Calculated properties

Formula; System; Method; Remark; Result
vapor-phase conversion of W(CO)5 into WH(PH2)(CO)5 via PH3 oxidative addition; -; r2SCAN-D4//ωB97X-D3(BJ); "the same calculation in ωB97M-V missed its lab check on transition metals' reaction enthalpies; a species has a lower, rearranged form"; enthalpy of reaction at 298 K -33.6 kJ/mol
the gas-phase silylation Sn(CH3)4 + Si2H6 → Sn(SiH3)(CH3)3 + SiH3CH3; -; r2SCAN-D4//ωB97X-D3(BJ); not checked against measurements; enthalpy of reaction at 298 K -37.6 kJ/mol
gas-phase abstraction Ru(C2H5)Cp(CO)2 + O → Ru(CH3CH)Cp(CO)2 + OH; -; ωB97M-V//ωB97X-D3(BJ); this method missed its lab check on transition metals' reaction enthalpies; "enthalpy of reaction at 298 K -25.7 kJ/mol; Gibbs free energy of the products relative to the reactants at 100 °C and 1 bar -39.2 kJ/mol; Gibbs free energy of the products relative to the reactants at 200 °C and 1 bar -42.9 kJ/mol; Gibbs free energy of the products relative to the reactants at 300 °C and 1 bar -46.6 kJ/mol; Gibbs free energy of the products relative to the reactants at 400 °C and 1 bar -50.3 kJ/mol"
formation of CpNiH and Si(CH2CHCH2)(CH3)3 from CpNi(allyl) and SiH(CH3)3 by gas-phase ligand exchange; -; CCSD(T)//ωB97X-D3(BJ); "not checked against measurements; a large T1 diagnostic"; enthalpy of reaction at 298 K 156.5 kJ/mol
bimolecular gas-phase addition step H2S + WOCl4 → W(OH)(SH)Cl4; -; ωB97M-V//ωB97X-D3(BJ); not checked against measurements; "enthalpy of reaction at 298 K 59.8 kJ/mol; Gibbs free energy of the products relative to the reactants at 100 °C and 1 bar 113.6 kJ/mol; Gibbs free energy of the products relative to the reactants at 200 °C and 1 bar 128.1 kJ/mol; Gibbs free energy of the products relative to the reactants at 300 °C and 1 bar 142.3 kJ/mol; Gibbs free energy of the products relative to the reactants at 400 °C and 1 bar 156.3 kJ/mol"
protonolysis reaction Ti(OH)2I2(g) + H2O(g) → Ti(OH)3I(g) + HI(g); -; ωB97M-V//ωB97X-D3(BJ); this method missed its lab check on transition metals' reaction enthalpies; "enthalpy of reaction at 298 K 0.8 kJ/mol; Gibbs free energy of the products relative to the reactants at 100 °C and 1 bar -1.4 kJ/mol; Gibbs free energy of the products relative to the reactants at 200 °C and 1 bar -2.6 kJ/mol; Gibbs free energy of the products relative to the reactants at 300 °C and 1 bar -4.0 kJ/mol; Gibbs free energy of the products relative to the reactants at 400 °C and 1 bar -5.6 kJ/mol"
homogeneous gas reaction in which RhCl(CO)2 and Ga(CH3)3 swap ligands to yield Rh(CH3)(CO)2 and Ga(CH3)2Cl; -; PBE0-D3(BJ)//ωB97X-D3(BJ); not checked against measurements; enthalpy of reaction at 298 K -11.5 kJ/mol
the gas-phase silylation GaF3 + Si2Cl6 → Ga(SiCl3)F2 + SiCl3F; -; ωB97M-V//ωB97X-D3(BJ); not checked against measurements; "enthalpy of reaction at 298 K -100.7 kJ/mol; Gibbs free energy of the products relative to the reactants at 100 °C and 1 bar -107.9 kJ/mol; Gibbs free energy of the products relative to the reactants at 200 °C and 1 bar -109.9 kJ/mol; Gibbs free energy of the products relative to the reactants at 300 °C and 1 bar -112.1 kJ/mol; Gibbs free energy of the products relative to the reactants at 400 °C and 1 bar -114.2 kJ/mol"
protonolysis reaction GeCl4(g) + PH3(g) → GeCl3PH2(g) + HCl(g); -; PBE0-D3(BJ)//ωB97X-D3(BJ); -; enthalpy of reaction at 298 K 20.5 kJ/mol
insertion reaction MoI4 + SiH2 → Mo(SiH2I)I3 in the gas phase; -; ωB97M-V//ωB97X-D3(BJ); "this method missed its lab check on transition metals' reaction enthalpies; the bond is only partly broken in the product"; "enthalpy of reaction at 298 K -207.4 kJ/mol; Gibbs free energy of the products relative to the reactants at 100 °C and 1 bar -153.7 kJ/mol; Gibbs free energy of the products relative to the reactants at 200 °C and 1 bar -138.9 kJ/mol; Gibbs free energy of the products relative to the reactants at 300 °C and 1 bar -124.3 kJ/mol; Gibbs free energy of the products relative to the reactants at 400 °C and 1 bar -109.8 kJ/mol"
the gas-phase insertion SnCl2 + SiHCl → Sn(SiHCl2)Cl; -; r2SCAN-D4//ωB97X-D3(BJ); -; enthalpy of reaction at 298 K -167.9 kJ/mol
gas-phase ligand exchange Rh(Me-amd)(CO)2 + Al(CH3)3 → Rh(CH3)(CO)2 + Al(Me-amd)(CH3)2; Me-amd: N,N'-dimethylacetamidinate; PW6B95-D3(BJ)//ωB97X-D3(BJ); not checked against measurements; enthalpy of reaction at 298 K -11.5 kJ/mol